F-terminated α-cristobalite SiO2(101) (4.9 F/nm²), C atom (in C9H17N2Zr; bonded to 3 H and N; one of 4 alike) of reacted ZrCp(NMe2)3 (split into C9H17FN2Zr (with F from the slab, with no bond to the surface) and C2H6N (on Si)), coverage 0.61 per nm² by r2SCAN+rVV10 (remark: other products may be lower) => d_min(C–H) 1.09 angstrom, maximum C–H bond length 1.10 angstrom, C–N bond length 1.44 angstrom, perpendicular height above the outermost heavy atom of the adsorbate-free substrate 2.8 angstrom